First-principles data

HSE06 gives Si substituting for Ga (5-fold site) in Y3Au7Ga4 (space group P-1) (1 in 8) an energy of substitution of 0.13 eV.
HSE06 gives Zr substituting for Ti (7-fold site) in Ti2PdNiSi4 (space group Pm) (1 in 8) (remark: doubtful: it includes the strain energy of another functional's geometry) an energy of substitution of -0.38 eV.
r2SCAN+SOC predicts that Hf-site Y in Co2HfSi2 (space group No. 139) (1 in 5) has an energy of substitution of -0.23 eV.
LDA predicts that O-site Se (4-fold site) in La2MoO6 (space group No. 142) (1 in 24) (remark: doubtful: it includes the strain energy of another functional's geometry) has an energy of substitution of 5.74 eV.
r2SCAN gives Sb-site S (site 2 of 3) in In4Ga3Sb7 (space group No. 146) (1 in 14) (remark: doubtful) an energy of substitution of -0.19 eV.
PET-MAD-S 1.6+D3(BJ) (machine-learned potential) gives P-site Ge in TaPO5 (space group No. 129) (1 in 8) an energy of substitution of 4.16 eV.
r2SCAN predicts that In-site Zn (site 2 of 4) in ScIn4Ga3N8 (space group No. 8) (1 in 8) has an energy of substitution of 1.31 eV.
PBEsol predicts that Si-site Ge (6-fold site) in BaAu6Si8 (space group No. 148) (1 in 16) has an energy of substitution of 0.21 eV.
PET-OMat-S (machine-learned potential) gives Si-site Bi (site 6 of 7) in Si7C3Ge4 (space group No. 1) (1 in 14) an energy of substitution of 1.88 eV.
rVV10 gives As-site Si (6-fold site) in As2SSe2 (space group No. 12) (1 in 12) an energy of substitution of -0.13 eV.
HSE06 predicts that Si-site C in zirconium(IV) silicate (ZrSiO4) (space group No. 141) (1 in 6) (remark: doubtful: it includes the strain energy of another functional's geometry) has an energy of substitution of 6.06 eV.
LAK predicts that Ti-site Al in titanium(III) nitride (TiN) (1 in 16) (remark: doubtful: it includes the strain energy of another functional's geometry) has an energy of substitution of 1.45 eV.
PBEsol predicts that Pb-site Sr in Rb2ThPbS4 (space group No. 10) (1 in 4) has an energy of substitution of -3.25 eV.
BEEF-vdW predicts that S-site As (next to 3 Mo) in TiMo3S2Se6 (space group No. 8) (1 in 4) (remark: doubtful: it includes the strain energy of another functional's geometry) has an energy of substitution of 1.75 eV.
PET-MAD-S 1.6 (machine-learned potential) gives Bi substituting for Te in Cu3TaTe4 (space group P-43m) (1 in 16) an energy of substitution of 1.49 eV.
r2SCAN gives Br substituting for Se (next to 2 Ta and 1 Zr) in Zr2TaSe6 (space group P-1) (1 in 24) (remark: doubtful: it includes the strain energy of another functional's geometry) an energy of substitution of -0.46 eV.
HSE06 predicts that Cr substituting for Pt in PtTe (space group R-3m) (1 in 14) (remark: doubtful: it includes the strain energy of another functional's geometry) has an energy of substitution of 0.89 eV.
PBEsol predicts that Sb-site Si in half-Heusler ErNiSb (space group No. 216) (1 in 8) has an energy of substitution of 1.15 eV.
LDA gives Sb substituting for As (4-fold site) in Ca2Cu4GeAs3 (space group C222) (1 in 9) (remark: doubtful: it includes the strain energy of another functional's geometry) an energy of substitution of 0.50 eV.
r2SCAN gives Ta-site Zr (4-fold site) in Ta5B2Ge (space group No. 69) (1 in 20) an energy of substitution of 1.18 eV.
r2SCAN gives Te-site Se (next to 4 Zn) in HgZn2S2Te (space group No. 156) (1 in 8) an energy of substitution of -0.75 eV.
PBEsol gives Ti-site vanadium in ordered Hf0.5Ti0.5Mn2 (space group No. 216) (1 in 4) an energy of substitution of 0.72 eV.
r2SCAN+D3(BJ)-ATM gives S-site O in a sheet of Mo2SSe2Te (1 in 6) an energy of substitution of -1.05 eV.
r2SCAN+SOC gives Nb-site Pb in niobium hemicarbide (Nb2C) (space group No. 164) (1 in 18) an energy of substitution of 3.86 eV.
HSE06 predicts that Fe substituting for Ir (site 1 of 2) in Sc2Ir3Rh3B4 (space group P2/m) (1 in 6) has an energy of substitution of 1.33 eV.
PBEsol predicts that N-site C (next to 2 Ti and 2 Zr) in ZrTi2N4 (space group No. 63) (1 in 24) has an energy of substitution of 4.03 eV.
PET-OMat-S (machine-learned potential) gives W substituting for Ta (site 1 of 3) in TiTaC2 (space group P4mm) (1 in 12) an energy of substitution of 1.53 eV.
MS0 predicts that N substituting for C in YAlCO (space group R-3m) (1 in 8) (remark: doubtful: it includes the strain energy of another functional's geometry) has an energy of substitution of -1.74 eV.
PBEsol gives Tl-site Au in Cs2NaTlF6 (space group No. 225) (1 in 4) an energy of substitution of 3.83 eV.
SevenNet-0 (machine-learned potential) predicts that Au substituting for Pd (4-fold site) in Y2Pd3ZnSi4 (space group P-4m2) (1 in 12) has an energy of substitution of 0.74 eV.
mBEEF gives Ru-site Pd in Mg2RuPt9 (space group No. 123) (1 in 4) (remark: doubtful: it includes the strain energy of another functional's geometry) an energy of substitution of -0.41 eV.
r2SCAN gives Zn-site Rh in LiNbO3-type zinc metatitanate (space group No. 161) (1 in 8) an energy of substitution of 3.03 eV.